When GeSi$_{3}$O$_{8}$ [C2, #5] ((100) plane strained biaxially by -0.8%) is calculated with MACE-MPA-0 (machine-learned potential), the V/N is 15.5 Å3/atom.